Calculated properties

Task: estimate the RPBE ΔSCF on r2SCAN+rVV10 geometries result for a surface Ta atom (bonded to 5 N, and to 2 C of the adsorbate; 0.6 Å below the adsorbate-free surface's top heavy atom) beside intact adsorbed thiophene on distorted, bare (100) slab of cubic TaN (coverage 0.65 per nm²) (remark: its lab check passed, but had no case like this; the thin slab distorts; the surface is metastable, as it has a lower form; the slab is probably too thin, so it may be 0.4 eV off).
Answer: tantalum 4f7/2 core-electron binding energy shift (ΔCEBE) from the same level in the substrate -0.12 eV